DFT results

Compound	Symmetry	System	Theory	Remark	Nitrogen-14 hyperfine interaction tensor eigenvalue closest to zero [MHz]	¹⁴N A-tensor eigenvalue of intermediate magnitude [MHz]	A(¹⁴N) principal value (largest in magnitude) [MHz]	Part of the ¹⁴N hyperfine constant a_iso due to core-electron spin polarization [MHz]
hexagonal boron nitride	-	magnesium-on-boron substitution, at the measured lattice, charge 0, spin 1/2, about C1 symmetry, nucleus: N with 3 B at 1.44 to 1.45 Å, 2.4 Å from the atom with the most spin, mean of 2 alike	HSE06	-	6.32	6.47	13.9	-2.24
wurtzite gallium nitride	P6_3mc	complex of an iron-on-gallium substitution and a beryllium interstitial defect, charge +1, spin 2, about Cs symmetry, nucleus: N with 1 Be at 1.65 Å, 3 Ga at 1.98 to 2.03 Å and 1 Fe at 2.19 Å, 2.19 Å from the atom with the most spin, mean of 2 alike	HSE06	-	3.04	3.58	5.55	-0.51
wurtzite aluminum nitride	-	zinc-on-aluminum substitution, charge +1, spin 1, about Cs symmetry, nucleus: N with 4 Al at 1.88 to 1.91 Å, 2.98 Å from the atom with the most spin, mean of 3 alike	HSE06	-	-0.40	-0.42	3.71	-1.32
HfZrO4	Pc	N on O's site next to Ti on Hf's site, polar orthorhombic phase, Hf and Zr in alternate (001) planes, charge 0, spin 1/2, on the O site with 2 Hf and 1 Zr at a mean 2.11 Å, about C1 symmetry, nucleus: N with 1 Ti at 1.94 Å, 1 Hf at 2.26 Å and 1 Zr at 2.29 Å, part of the defect and with the most spin	HSE06	this charge is never the stable one	-15.6	-15.9	94.4	-38.8
monoclinic ZrO2	P21/c	N on O's site next to Ti on Zr's site, charge 0, spin 1/2, on the O site with 3 Zr at a mean 2.09 Å, about C1 symmetry, nucleus: N with 1 Ti at 1.96 Å and 2 Zr at 2.18 to 2.24 Å, part of the defect and with the most spin	HSE06	this charge is never the stable one	-17.4	-17.6	90.9	-38.0
zircon (ZrSiO4)	-	complex of a lanthanum-on-zirconium substitution and a nitrogen-on-oxygen substitution, charge +1, spin 1/2, about C1 symmetry, nucleus: N with 1 O at 1.37 Å, 1 Si at 1.81 Å, 1 Zr at 2.26 Å and 1 La at 2.64 Å, part of the defect and with the most spin	HSE06	a lower, rearranged state exists	0.69	2.76	112	-36.3
sinoite (disilicon dinitride oxide)	-	complex of a boron-on-silicon substitution and a carbon-on-nitrogen substitution, charge -1, spin 1/2, about C1 symmetry, nucleus: N with 3 Si at 1.72 to 1.73 Å, 2.83 Å from the atom with the most spin	HSE06	-	6.36	6.42	10.6	-1.16